Simulation summary

Ta substituting for Ge (site 2 of 3) in IrGe4 [P3121] (1 in 24) was studied in r²SCAN, where its density of electronic states g(E) within roughly 0.4 eV on either side of the Fermi level equals 0.210 states/eV per atom. Within r²SCAN, a neutral Nb-on-Zr antisite defect ($\mathrm{Nb_{Zr}}$) (site 1 of 2) in N5 Nb1 Ti2 Zr2 [R3m] (40-atom simulation cell) (remark: doubtful: the cells may differ in a second way, such as a distortion that only some of them made, so their differences needn't come from the stated change) is found to have a density of electronic states g(E) within roughly 0.4 eV on either side of the Fermi level of 0.376 states/eV per atom. Within HSE06, B-site P ($\mathrm{P_{B}}$) (3-fold site) in B4 Mn2 Ta1 [Immm] (1/20 substitution) is found to have a density of electronic states g(E) within roughly 0.4 eV on either side of the Fermi level of 0.225 states/eV per atom, a spin polarization ratio near the Fermi energy of 12.42 %, a total magnetic moment per cell of 26.64 μ_B and a highest spin magnetic moment among all atomic sites of 2.932 μ_B. Ga1 Ge1 Ru6 [P$\bar{6}$m2] was studied in HISS (remark: doubtful: the average over energy may be far from the value at the Fermi level itself, and can even change the other way), where its density of electronic states g(E) within roughly 0.4 eV on either side of the Fermi level equals 0.851 states/eV per atom. Within v2-sregTM, a neutral S vacancy ($\mathrm{V_{S}}$) (site 3 of 3) in ordered HfS$_{0.75}$Se$_{0.75}$Te$_{0.5}$ [P1] (24-atom simulation cell) is found to have a density of electronic states g(E) within roughly 0.4 eV on either side of the Fermi level of 0.335 states/eV per atom. Within PBEsol, Ag2 Co5 Ni3 [P3m1] is found to have a density of electronic states g(E) within roughly 0.4 eV on either side of the Fermi level of 1.010 states/eV per atom, a spin polarization ratio near the Fermi energy of -63.96 % and a highest spin magnetic moment among all atomic sites of 1.760 μ_B. Within r²SCAN+rVV10, neutral F in an interstitial position ($\mathrm{F_{i}}$) in Ba1 Fe1 O6 Os1 [P312] (27-atom simulation cell) (remark: doubtful: the cells may be in different spin or electronic states, so their differences needn't come from the stated change) is found to have a density of electronic states g(E) within roughly 0.4 eV on either side of the Fermi level of 0.279 states/eV per atom, a spin polarization ratio near the Fermi energy of -8.84 % and a total magnetic moment per cell of 6.805 μ_B. Within r²SCAN+SOC, ordered Zr$_{0.4}$Ti$_{0.6}$C [Immm] is found to have a density of electronic states g(E) within roughly 0.4 eV on either side of the Fermi level of 0.143 states/eV per atom. Within HISS, Ni2 Pb3 Sn1 Zn1 [Cm] is found to have a density of electronic states g(E) within roughly 0.4 eV on either side of the Fermi level of 0.307 states/eV per atom and an alloy formation enthalpy from the R$\bar{3}$m parent compounds Ni$_{2}$ZnSn$_{4}$ and Ni$_{2}$ZnPb$_{4}$ of 1.809 meV atom⁻¹. A neutral Pt vacancy ($\mathrm{V_{Pt}}$) (site 1 of 4) in Cr1 Cu2 Pt9 [P4/mmm] (48-atom simulation cell) was studied in r²SCAN, where its density of electronic states g(E) within roughly 0.4 eV on either side of the Fermi level equals 0.896 states/eV per atom, its spin polarization ratio near the Fermi energy equals 15.27 %, its total magnetic moment per cell equals 13.18 μ_B and its highest spin magnetic moment among all atomic sites equals 3.100 μ_B. Within r²SCAN+SOC, a neutral Ga-on-Mg antisite defect ($\mathrm{Ga_{Mg}}$) in Ga5 Mg2 [I4/mmm] (28-atom simulation cell) (remark: doubtful) is found to have a density of electronic states g(E) within roughly 0.4 eV on either side of the Fermi level of 0.244 states/eV per atom. A neutral Au vacancy ($\mathrm{V_{Au}}$) (site 3 of 5) in Ag3 Au12 Ga1 [P4/mmm] (32-atom simulation cell) was studied in r²SCAN, where its density of electronic states g(E) within roughly 0.4 eV on either side of the Fermi level equals 0.304 states/eV per atom. La substituting for Sr (12-fold site) in Sr3In11 [C2/m] (1 in 6) was studied in vdW-DF-cx, where its density of electronic states g(E) within roughly 0.4 eV on either side of the Fermi level equals 0.379 states/eV per atom. Pt-site Fe ($\mathrm{Fe_{Pt}}$) (13-fold site) in Ge1 Pd1 Pt2 [Fmmm] (1/16 substitution) was studied in r²SCAN, where its density of electronic states g(E) within roughly 0.4 eV on either side of the Fermi level equals 0.356 states/eV per atom, its spin polarization ratio near the Fermi energy equals -16.52 %, its total magnetic moment per cell equals 3 μ_B and its highest spin magnetic moment among all atomic sites equals 3.127 μ_B. Within LDA, neutral interstitial Mn ($\mathrm{Mn_{i}}$) in Mn1 Sn4 [Fmmm] (30-atom simulation cell) is found to have a density of electronic states g(E) within roughly 0.4 eV on either side of the Fermi level of 0.577 states/eV per atom, a spin polarization ratio near the Fermi energy of -5.06 %, a total magnetic moment per cell of 3.102 μ_B and a highest spin magnetic moment among all atomic sites of 3.240 μ_B. A neutral Y vacancy in Y3Ir2In4 [P-6] (27-atom cell) was studied in r²SCAN, where its density of electronic states g(E) within roughly 0.4 eV on either side of the Fermi level equals 0.591 states/eV per atom. Ga-site Zn ($\mathrm{Zn_{Ga}}$) in Ga1 Ge1 N2 Ti4 [P$\bar{6}$m2] (1/4 substitution) was studied in r²SCAN, where its density of electronic states g(E) within roughly 0.4 eV on either side of the Fermi level equals 0.468 states/eV per atom. Al8 Mo2 W1 [C2/m] was studied in EV93, where its density of electronic states g(E) within roughly 0.4 eV on either side of the Fermi level equals 0.190 states/eV per atom. Within r²SCAN, Al-site Ge ($\mathrm{Ge_{Al}}$) in manganese aluminum boride MAB phase [Cmmm] (1/5 substitution) is found to have a density of electronic states g(E) within roughly 0.4 eV on either side of the Fermi level of 0.439 states/eV per atom. L12 TaCo3 [Pm-3m] was studied in optB86b-vdW, where its density of electronic states g(E) within roughly 0.4 eV on either side of the Fermi level equals 1.091 states/eV per atom. Ge8 In1 Ni6 Tl1 Y4 [I$\bar{4}$2m] was studied in HSE06, where its density of electronic states g(E) within roughly 0.4 eV on either side of the Fermi level equals 0.294 states/eV per atom and its alloy formation enthalpy from the P$\bar{4}$m2 parent compounds Y$_{2}$Ni$_{3}$TlGe$_{4}$ and Y$_{2}$Ni$_{3}$InGe$_{4}$ equals 0.271 meV atom⁻¹. Within SCAN+rVV10, Cu11 Ni1 Pt4 [Fmmm] is found to have a density of electronic states g(E) within roughly 0.4 eV on either side of the Fermi level of 0.639 states/eV per atom. Within HSE06, Ca1 Pd1 Rh1 Y1 [F$\bar{4}$3m] is found to have a density of electronic states g(E) within roughly 0.4 eV on either side of the Fermi level of 0.358 states/eV per atom. Neutral H in an interstitial position ($\mathrm{H_{i}}$) in C2 Mo2 Nb1 W1 [P2$_{1}$] (24-atom simulation cell) was studied in HSE06, where its density of electronic states g(E) within roughly 0.4 eV on either side of the Fermi level equals 0.376 states/eV per atom. Within r²SCAN+SOC, Cu substituting for Ga in Ti2GaC MAX phase [P63/mmc] (12.5% Cu) is found to have a density of electronic states g(E) within roughly 0.4 eV on either side of the Fermi level of 0.447 states/eV per atom. Within r²SCAN, a neutral Nb-on-Be antisite (12-fold site) in Be12Nb [I4/mmm] (52-atom cell) is found to have a density of electronic states g(E) within roughly 0.4 eV on either side of the Fermi level of 0.192 states/eV per atom. Within r²SCAN, S-site Bi ($\mathrm{Bi_{S}}$) (site 7 of 8) in Nb1 S8 W3 [Pm] (1/32 substitution) is found to have a density of electronic states g(E) within roughly 0.4 eV on either side of the Fermi level of 0.255 states/eV per atom. Within PBEsol, Co-site Fe ($\mathrm{Fe_{Co}}$) (site 3 of 6) in Co6 Cu5 Ni1 [Pm] (1/12 substitution) is found to have a density of electronic states g(E) within roughly 0.4 eV on either side of the Fermi level of 1.002 states/eV per atom, a spin polarization ratio near the Fermi energy of -62.88 %, a total magnetic moment per cell of 21.36 μ_B and a highest spin magnetic moment among all atomic sites of 2.548 μ_B. A neutral Ta vacancy (site 3 of 3) in Ta5WAl2C4 [P-3m1] (48-atom cell) was studied in vdW-DF-cx, where its density of electronic states g(E) within roughly 0.4 eV on either side of the Fermi level equals 0.365 states/eV per atom. Within r²SCAN, Tl-site Bi ($\mathrm{Bi_{Tl}}$) in TlTe (thallium monotelluride) [C2/c] (1/16 substitution) is found to have a density of electronic states g(E) within roughly 0.4 eV on either side of the Fermi level of 0.138 states/eV per atom. A neutral C interstitial in Ca2Cu4ZnGe3 [P-4m2] (30-atom cell) was studied in HSE06, where its density of electronic states g(E) within roughly 0.4 eV on either side of the Fermi level equals 0.293 states/eV per atom. Within HISS, Sn-site Ga ($\mathrm{Ga_{Sn}}$) in Fe1 Nb6 Sn2 [P31m] (1/6 substitution) is found to have a density of electronic states g(E) within roughly 0.4 eV on either side of the Fermi level of 0.389 states/eV per atom.